1. beta-gallium(III) oxide (space group C2/m, monoclinic), Li_Ga-Fe_Ga, in its lowest form at each charge: DFT (r2SCAN) (remark: the supercell may bias an open shell's anisotropy; not checked against measurements) lowest principal value of the elastic dipole (positive if it expands the crystal) (charge -2, Fermi level at the valence band top) 5.7 eV, middle principal value of the elastic dipole (positive if it expands the crystal) (charge -2, Fermi level at the valence band top) 6.0 eV, highest principal value of the elastic dipole (positive if it expands the crystal) (charge -2, Fermi level at the valence band top) 6.6 eV
2. wurtzite AlN (space group P63mc), Ti on Al's site next to Zr on Al's site, charge 0, spin 1, about Cs symmetry, nucleus: Ti with 4 N at 1.99 to 2.10 Å, part of the defect and with the most spin: DD-PBE0 on HSE06 geometries (remark: transition-metal guests' couplings missed their lab check; the ground state is unsure; the orbital term is left out, and may be large) axial ⁴⁷Ti hyperfine coupling b (A∥ = a + 2b) -4.23 MHz